* reaction Al(CH3)2Cl* → Al(CH3)2* + Cl* on Al/Sc-terminated Al3Sc(111) precovered with 2.5 (MeCp) per nm², simulation cell of 2.03 nm² in the surface plane: rev-vdW-DF2 (remark: this method missed its lab check on clean surfaces' barriers; the surface itself rearranges; the layer rearranges into a higher form than its reference, and a lower one may exist; may include a further rebuilding of the surface) activation energy (Ea) relative to the adsorbed reactant state 0.32 eV, transition-state energy relative to the gas-phase reactant -0.60 eV
* splitting of adsorbed MoF₃ into adsorbed MoF₂ and one fluorine adatom on the silicon-terminated (101̄1) plane of hexagonal MoSi₂: optB88-vdW//rev-vdW-DF2 (remark: the same calculation in rev-vdW-DF2 missed its lab check; the surface itself rearranges; a bond is so stretched that an adsorbate may be little more than its pieces; the saddle has no imaginary mode on a rigid slab; the path may not begin at the reactant's pose) activation energy (Ea) relative to the adsorbed reactant state 0.24 eV
* reaction Hf(NH3)Cp2* → HfCp2* + NH3* on Hf/N-terminated HfN(100): RPBE//rev-vdW-DF2 (remark: the saddle has no imaginary mode on a rigid slab) activation energy (Ea) relative to the adsorbed reactant state 0.31 eV
* reaction MoCp2Cl2* → Mo(cyclo[CCHCHCHCH])CpCl2* + H* on Mo(110) precovered with 11.4 O per nm², simulation cell of 1.75 nm² in the surface plane: optB88-vdW//rev-vdW-DF2 (remark: the same calculation in rev-vdW-DF2 missed its lab check on clean surfaces' barriers; the layer has a lower arrangement that the search missed; the layer rearranges into a higher form than its reference, and a lower one may exist) activation energy (Ea) relative to the adsorbed reactant state 1.54 eV
* CH₃C(CH₂)CH₃* → CH₃C(CH)CH₃* + H* on the Si-terminated Mo₅Si₃(110) surface: r²SCAN+rVV10//rev-vdW-DF2 (remark: the same calculation in rev-vdW-DF2 missed its lab check) activation energy (Ea) relative to the adsorbed reactant state 0.78 eV, transition-state energy relative to the gas-phase reactant -0.71 eV
* step Ir(cyclo-C(CHCH₃)CHCHCHCH)* → Ir* + cyclo-C(CHCH₃)CHCHCHCH* on Ir(111) + 3.9 N/nm², simulation cell of 1.03 nm² in the surface plane: RPBE//rev-vdW-DF2 (remark: DFT didn't follow the whole path) activation energy (Ea) relative to the adsorbed reactant state 2.83 eV, reverse Ea relative to isolated adsorbed products 2.04 eV, difference in gas-referenced transition-state energy between the covered and clean surfaces (covered − clean) 1.70 eV
* decomposition of chemisorbed or physisorbed CH₃CH(CH₃)NC(CH₂)NCH(CH₃)CH₃ to surface-bound CH₃CH(CH₃)NC(CH)NCH(CH₃)CH₃ and H on Co/Si-terminated CoSi₂(110): optB88-vdW//rev-vdW-DF2 (remark: the same calculation in rev-vdW-DF2 missed its lab check) activation energy (Ea) relative to the adsorbed reactant state 0.80 eV
* reaction Ti(N(CH3)2)2Cl2* → Ti(CH3NCH2)(N(CH3)2)Cl2* + H* on Al-terminated Al3Ti(110) precovered with 17.1 H per nm², simulation cell of 1.4 nm² in the surface plane: optB88-vdW//rev-vdW-DF2 (remark: the same calculation in rev-vdW-DF2 missed its lab check on clean surfaces' barriers; the layer rearranges into a higher form than its reference, and a lower one may exist; the barrier may be far too high, as the path may not begin at the reactant's lowest pose; the search may have missed a lower arrangement of the layer; the barrier may be too low, as DFT didn't follow the whole path) activation energy (Ea) relative to the adsorbed reactant state 1.32 eV
* dissociation of adsorbed CH₃OH into adsorbed CH₂OH and H on F-precovered Ru(0001) (11.8 F atoms per nm²), simulation cell of 1.02 nm² in the surface plane: r²SCAN+rVV10//rev-vdW-DF2 (remark: the same calculation in rev-vdW-DF2 missed its lab check on clean surfaces' barriers; the barrier may be too high, as the path starts above the reactants' lowest state) activation energy (Ea) relative to the adsorbed reactant state 1.65 eV, difference in gas-referenced transition-state energy between the covered and clean surfaces (covered − clean) 0.41 eV
* the reaction cyclo[CH2CH2CH2CH2CH2CH]* → cyclo[CH2CH2CH2CH2CHCH]* + H* on Pt(111): rev-vdW-DF2 (remark: this method missed its lab check) activation energy (Ea) relative to the adsorbed reactant state 0.76 eV
* reaction cyclo[CCHCHCHCH]* → cyclo[CCCHCHCH]* + H* on Mo/N-terminated β-Mo2N(001): optB88-vdW//rev-vdW-DF2 (remark: the same calculation in rev-vdW-DF2 missed its lab check) activation energy (Ea) relative to the adsorbed reactant state 0.58 eV
* SiH₂Cl₂* → SiH₂Cl* + Cl* on a CoSi(100) slab (Co/Si-terminated) with a preadsorbed EtCp coverage of 1.9 nm⁻², simulation cell of 1.56 nm² in the surface plane: r²SCAN+rVV10//rev-vdW-DF2 (remark: the same calculation in rev-vdW-DF2 missed its lab check on clean surfaces' barriers; it may split as it lands; the barrier may be too high, as the path starts above the reactants' lowest state; the slab's lower magnetic state isn't used) activation energy (Ea) relative to the adsorbed reactant state 0.73 eV
* surface reaction SiFCH₃* → SiCH₃* + F* over ZrSi₂(021), Si-terminated, axes c < a < b: r²SCAN+rVV10//rev-vdW-DF2 (remark: the same calculation in rev-vdW-DF2 missed its lab check; the barrier may be too low, as DFT didn't follow the whole path) activation energy (Ea) relative to the adsorbed reactant state 0.65 eV
* Rh(CH₂CHCH₂)(CO)₂* dissociation into Rh(CO)₂* and CH₂CHCH₂* on Rh(111) with 6.0 preadsorbed NH per nm², simulation cell of 1.01 nm² in the surface plane: optB88-vdW//rev-vdW-DF2 (remark: the same calculation in rev-vdW-DF2 missed its lab check on clean surfaces' barriers; the layer rearranges into a higher form than its reference, and a lower one may exist; the barrier may be too high, as the path starts above the reactants' lowest state; DFT didn't follow the whole path) activation energy (Ea) relative to the adsorbed reactant state 1.33 eV
* decomposition of surface-bound (CH₃)₃CNH₂ to surface-bound CH₃C(CH₂)(CH₃)NH₂ and hydrogen adatom on Co(0001): rev-vdW-DF2 (remark: this method missed its lab check) activation energy (Ea) relative to the adsorbed reactant state 0.83 eV, transition-state energy relative to the gas-phase reactant -0.30 eV
* Al(CH₃)₃I* dissociating to Al(CH₃)₂I* + CH₃* on Al/Cu-terminated η2 CuAl(001) in the b < c < a axis convention: r²SCAN+rVV10//rev-vdW-DF2 (remark: the same calculation in rev-vdW-DF2 missed its lab check) activation energy (Ea) relative to the adsorbed reactant state 0.46 eV
* the reaction CH3CH(C)NCHCNC(CH)CH2* → CH3CH(C)NCHCNCCH2* + CH* on Ni(111): RPBE//rev-vdW-DF2 activation energy (Ea) relative to the adsorbed reactant state 0.43 eV
* the reaction RuCl2(CO)2* → RuCl2(CO)* + CO* on Al/Ru-terminated RuAl(110): optB88-vdW//rev-vdW-DF2 (remark: the same calculation in rev-vdW-DF2 missed its lab check; an earlier saddle may be higher) activation energy (Ea) relative to the adsorbed reactant state 0.26 eV
* surface reaction HCN* → CN* + H* on aluminum-terminated D023-ZrAl₃(110): RPBE//rev-vdW-DF2 activation energy (Ea) relative to the adsorbed reactant state 1.10 eV, transition-state energy relative to the gas-phase reactant -0.02 eV
* PH₂* → PH* + H* on the Al-terminated Ni₂Al₃(101̄1) surface: optB88-vdW//rev-vdW-DF2 (remark: the same calculation in rev-vdW-DF2 missed its lab check) activation energy (Ea) relative to the adsorbed reactant state 0.86 eV
* the reaction SiH2Cl2* → SiH2Cl* + Cl* on Si-terminated tetragonal WSi2(112) precovered with 4.0 N(CH3)2 per nm², 1.24 nm² cell: RPBE//rev-vdW-DF2 (remark: the barrier may be too high, as the path starts above the reactants' lowest state; the reactant is unbound in this method, so this means little) activation energy (Ea) relative to the adsorbed reactant state 2.02 eV
* decomposition of chemisorbed or physisorbed CH₃CCH to surface-bound CH₃CC and H on Si/Ti-terminated Ti₅Si₃(0001): r²SCAN+rVV10//rev-vdW-DF2 (remark: the same calculation in rev-vdW-DF2 missed its lab check; run without spin, with rev-vdW-DF2's change with spin added; the program warned about an electronic state) activation energy (Ea) relative to the adsorbed reactant state 1.24 eV, transition-state energy relative to the gas-phase reactant -3.33 eV